Simulation summary

With r²SCAN+rVV10, we obtain for the reaction O-SiMe2(NMe2)* + O3 → O-SiMe(NMe2)(CH2-OOOH)* (oxidant's insertion; following O-H* + SiMe2(NMe2)2 → O-SiMe2(NMe2)* + HNMe2; the grafted Si is bonded to one O of the surface) on silanol-terminated SiO2(101) in the α-cristobalite structure, α_OH = 4.9 OH/nm² (single silanols only) (1.63 nm² supercell) (remark: not checked against measurements; an electron probably moves on adsorption; the surface has already gained unpaired spins) an adsorption energy before reaction (negative if bound) of -0.55 eV. Calculations on the etch step (*Si)2(*SiCl)SiCl + HCl(g) → (*Si)2SiCl2 + *SiHCl (HCl breaking the Si-Si dimer bond) on Si(100)-(2×1), with one Cl on each dimer atom (1.18 nm² cell) with rev-vdW-DF2//r²SCAN+rVV10 (remark: not checked against measurements) yield an adsorption energy before reaction (negative if bound) of -0.14 eV and a reaction energy with the separated reactants as the zero of energy of -0.04 eV. With rev-vdW-DF2//r²SCAN+rVV10, we obtain for the reaction GeH4(g) + H* → GeH3* + H2(g) (exchange with a surface group; the molecule's Ge atom gives one of its own H atoms to the leaving group, and takes the surface's) at a surface Ge atom next to Si on H-covered Si(001)-2×1 (2.36 nm² supercell) (remark: not checked against measurements) an adsorption energy before reaction (negative if bound) of -0.19 eV, a reaction energy ΔE, separated reactants → separated products of -0.48 eV, a pre-desorption reaction energy, from separated reactants to adsorbed products of -0.51 eV and an energy required to desorb the gaseous product of 0.03 eV.